Compound	Space group	System	Method	Remark	Result
Pd2Si	Fm-3m	-	optB88-vdW	-	density of states within about 0.4 eV of the Fermi level 0.459 states/eV per atom
CdPt5P	P4/mmm	neutral antisite Cd on the P sublattice, 28 atoms per supercell	HSE06 hybrid DFT	-	density of states within about 0.4 eV of the Fermi level 0.457 states/eV per atom
Al5Ba5Si	P-6m2	-	OFR2	doubtful	density of states within about 0.4 eV of the Fermi level 0.447 states/eV per atom
WTi2SeTe5	Cm	-	r2SCAN meta-GGA	-	density of states within about 0.4 eV of the Fermi level 0.685 states/eV per atom
Sr3BiO6	R-3	-	SG4	-	density of states within about 0.4 eV of the Fermi level 0.933 states/eV per atom
Tl13Na3K8	R-3m	neutral Tl vacancy defect (next to 5 K, 1 Na and 6 Tl), 24 atoms per supercell	HSE06 hybrid DFT	doubtful: the average over energy may be far from the value at the Fermi level itself, and can even change the other way	density of states within about 0.4 eV of the Fermi level 0.352 states/eV per atom
NiCo2PdGe2	P3m1	Ni-site Pt, 1 of 6 replaced	r2SCAN meta-GGA	doubtful: the cells may differ in a second way, such as a distortion that only some of them made, so their differences needn't come from the stated change	density of states within about 0.4 eV of the Fermi level 0.488 states/eV per atom; spin polarisation near the Fermi level -31.72 %; net spin moment of the cell 16.35 μB; largest spin moment on one atom 1.692 μB
Sc2SiTe	R-3m	-	DFT (PBEsol)	-	density of states within about 0.4 eV of the Fermi level 0.278 states/eV per atom
GaInZn2Ag2	Pm	-	BEEF-vdW	-	density of states within about 0.4 eV of the Fermi level 0.346 states/eV per atom; energy of mixing from AgZnGa and AgZnIn in the P3m1 structure 4.779 meV/atom
AuZr4C2As	P-6m2	Zr-site Ta (site 2 of 2), 1 of 16 replaced	DFT (PBEsol)	-	density of states within about 0.4 eV of the Fermi level 0.544 states/eV per atom
Y6SiS5	C2/m	In substituting for Y (site 1 of 2), 1 in 18	HSE06 hybrid DFT	-	density of states within about 0.4 eV of the Fermi level 0.291 states/eV per atom
Ti2V3Fe	R-3m	W substituting for Ti, 1 in 8	optB88-vdW	-	density of states within about 0.4 eV of the Fermi level 0.882 states/eV per atom
RuPdF6	R-3	Ru-site Os, 1 of 4 replaced	r2SCAN meta-GGA	doubtful: the cells may be in different spin or electronic states, so their differences needn't come from the stated change	density of states within about 0.4 eV of the Fermi level 0.418 states/eV per atom; spin polarisation near the Fermi level -43.19 %; net spin moment of the cell 4.001 μB
AuPd3Ca2	R-3m	-	DFT (PBEsol)	-	density of states within about 0.4 eV of the Fermi level 0.455 states/eV per atom
TiAl2	I41/amd	Mn substituting for Al (next to 6 Al and 6 Ti), 12.5% Mn	DFT-LDA	-	density of states within about 0.4 eV of the Fermi level 0.639 states/eV per atom; spin polarisation near the Fermi level -3.94 %; net spin moment of the cell 1.435 μB; largest spin moment on one atom 1.658 μB
NiCoZr4	Cmme	-	SOGGA11	-	density of states within about 0.4 eV of the Fermi level 1.203 states/eV per atom